DFT results

Task: estimate the PBEsol on HSE06 geometries result for a Si dangling bond (backed by two Si and one Ge) (charge 0; spin moment 1 μB; 0.6 Å into the Si0.5Ge0.5 from the Si0.5Ge0.5/SiO2 interface at the channel's upper face; nearest its centre are Si at 0.0 Å, Si at 2.4 Å and Ge at 2.4 Å) in a stack of HfO2/SiO2 on Si0.5Ge0.5(001) strained to Si (remark: atoms' shifts narrowly missed their lab check; one small model of the interface; the alloy is an ordered stand-in).
Answer: defect-induced Ge 2p XPS binding energy shift in the initial-state approximation, averaged over 2 atoms located 3.8 Å from the center of the defect -0.01 eV, Si 2p ΔBE due to the defect (initial state, single atom, r = 3.8 Å from the defect centre) 0.01 eV, O 1s ΔBE due to the defect (initial state, single atom, r = 4.0 Å from the defect centre) 0.00 eV, Si 2p ΔBE due to the defect (initial state, single atom, r = 4.1 Å from the defect centre) -0.01 eV, defect-induced Si 2p XPS binding energy shift in the initial-state approximation, averaged over 2 atoms located 4.2 Å from the center of the defect -0.01 eV and O 1s ΔBE due to the defect (initial state, single atom, r = 4.2 Å from the defect centre) -0.01 eV